Calculated properties

According to r2SCAN, Ba2Zn4GaSi3 in P-4m2, tetragonal has an elastic stiffness constant C11 of 103 GPa, an elastic stiffness constant C12 of 37.2 GPa, an elastic stiffness constant C13 of 46.8 GPa, an elastic stiffness constant C33 of 102 GPa, an elastic stiffness constant C44 of 37.7 GPa and an elastic stiffness constant C66 of 44.3 GPa.
At the r2SCAN+rVV10 level, Ta2NiTe6 in C2/m, monoclinic shows an elastic stiffness constant C44 of 11.0 GPa, an elastic stiffness constant C55 of 11.4 GPa, an elastic stiffness constant C66 of 9.5 GPa, an elastic stiffness constant C15 of 4.9 GPa, an elastic stiffness constant C25 of 0.8 GPa and an elastic stiffness constant C35 of 5.4 GPa.
According to r2SCAN, TiRu3O8 in Immm, orthorhombic has an elastic stiffness constant C44 of 35.6 GPa, an elastic stiffness constant C55 of 113 GPa and an elastic stiffness constant C66 of 121 GPa.
At the r2SCAN level, Au7P10I in P-62m, hexagonal shows an elastic stiffness constant C11 of 145 GPa, an elastic stiffness constant C12 of 46.3 GPa, an elastic stiffness constant C13 of 38.9 GPa, an elastic stiffness constant C33 of 288 GPa and an elastic stiffness constant C44 of 19.7 GPa.
At the r2SCAN level, Ni2RuPdAl4 in R-3m shows an elastic stiffness constant C11 of 304 GPa, an elastic stiffness constant C12 of 142 GPa, an elastic stiffness constant C13 of 108 GPa, an elastic stiffness constant C33 of 317 GPa, an elastic stiffness constant C44 of 34.5 GPa and an elastic stiffness constant C14 of -53.5 GPa.
According to r2SCAN, Mg6GaSn5 in P2/m, monoclinic has an elastic stiffness constant C46 of 3.5 GPa.
According to r2SCAN, Sr4In3Si in Pmm2, orthorhombic has an elastic stiffness constant C11 of 60.4 GPa, an elastic stiffness constant C12 of 26.0 GPa, an elastic stiffness constant C13 of 19.6 GPa, an elastic stiffness constant C22 of 48.0 GPa, an elastic stiffness constant C23 of 16.6 GPa and an elastic stiffness constant C33 of 64.1 GPa.
At the r2SCAN level, Sc3Pd4Ge2Si2 in Immm, orthorhombic shows an elastic stiffness constant C11 of 219 GPa, an elastic stiffness constant C12 of 91.1 GPa, an elastic stiffness constant C13 of 93.6 GPa, an elastic stiffness constant C22 of 269 GPa, an elastic stiffness constant C23 of 82.3 GPa and an elastic stiffness constant C33 of 249 GPa.